Calculated properties

Compound; System; Theory; Remark; out-of-plane polarization ratio P_mid-film/P_bulk [%]
MFM capacitor at V = 0 (film: Pca21 Hf₀.₅Zr₀.₅O₂ (001), both electrodes: TiN (111) with Ti termination); 8 cation planes thick, ordered alloy, rock-salt TiN strained to fit the film, single domain, polarization counted from cubic fluorite, with Ga in place of all the outermost cations and 1/2 O removed for each outermost cation at its top interface, polarized away from the top interface; r2SCAN+rVV10; "not checked against measurements; an interface reacted; the film became distorted at an interface"; 66
a shorted capacitor of polar (Pca21) Hf0.5Zr0.5O2 (001) between W(110) electrodes; 8 cation planes thick, ordered alloy, bcc W strained to fit the film, abrupt single-domain model, polarization counted from cubic fluorite, with Sc in place of all the outermost cations and 1/2 O removed for each outermost cation at its top interface, polarized toward the top interface; r2SCAN+rVV10; "not checked against measurements; the film became distorted at an interface"; 87
Mo(110)/w-Al₀.₆₇Sc₀.₃₃N(0001)/Mo(110) capacitor in short circuit; 8 cation planes thick, ordered alloy with zigzag chains of the rarer cation, bcc Mo strained to fit the film, abrupt single-domain model, with 1/3 N removed and 1/3 O added for each outermost cation at its top interface, polarized away from the top interface; r2SCAN+rVV10; not checked against measurements; 103
a shorted capacitor of polar (Pca21) ZrO2 (001) between Ti-ended TiB2(0001) electrodes; 8 cation planes thick, AlB2-type TiB2 strained to fit the film, abrupt single-domain model, polarization counted from cubic fluorite; r2SCAN+rVV10; "not checked against measurements; the film became distorted at an interface"; 92